We ran DFT (PBEsol) on a Pb-on-Sn substitution in tin disulfide [I41/amd, #141] (site fraction 1/8) and found that its substitutional energy is 1.34 eV.
We ran optPBE-vdW on a Hg-on-Zn substitution (next to 3 S and 1 Te) in Zn4SSeTe2 [R3m, #160] (site fraction 1/16) and found that its substitutional energy is 1.00 eV.
When Lu substituting for Cd in chalcopyrite CdGeAs2 [I-42d] (1 in 8) is calculated with optB86b-vdW (remark: doubtful: it includes the strain energy of another functional's geometry), the substitutional energy is -0.73 eV.
We ran DFT (PBEsol) on a Sn-on-Bi substitution in BiScCa2O6 [P21/c, #14] (site fraction 1/4) and found that its substitutional energy is -0.67 eV.
We ran SevenNet-l3i5+D3(BJ) (machine-learned potential) on Ga substituting for Zn in SrZn2O3 [Immm] (1 in 18) and found that its substitutional energy is -0.36 eV.
When a Re-on-Sn substitution in LiNbO3-type zinc metastannate (site fraction 1/8) is calculated with hybrid DFT (HSE06) (remark: doubtful: it includes the strain energy of another functional's geometry), the substitutional energy is 1.22 eV.
When Ga substituting for Al (site 1 of 2) in Al4Hf2ZrC6 [R-3m] (1 in 16) is calculated with DFT (PBEsol), the substitutional energy is 1.03 eV.
We ran optB88-vdW on an I-on-Te substitution (site 3 of 3) in Sr2GeTe4 [Ama2, #40] (site fraction 1/16) (remark: doubtful: it includes the strain energy of another functional's geometry) and found that its substitutional energy is -0.47 eV.
We ran DFT (r2SCAN) on a Mo-on-Al substitution (site 3 of 3) in Al5W [P6322, #182] (site fraction 1/30) and found that its substitutional energy is 0.71 eV.
When an Au-on-Pt substitution (4-fold site) in Pt3TaCa2Si4 [C222, #21] (site fraction 1/9) is calculated with DFT (PBEsol), the substitutional energy is 0.96 eV.
We ran hybrid DFT (HSE06) on a Sc-on-Ta substitution in TaTiMg [P4/nmm, #129] (site fraction 1/8) and found that its substitutional energy is 0.69 eV.
When an As-on-S substitution (site 2 of 2) in Mo4S2SeTe5 [P3m1, #156] (site fraction 1/6) is calculated with vdW-DF-C09 (remark: doubtful: it includes the strain energy of another functional's geometry), the substitutional energy is 1.54 eV.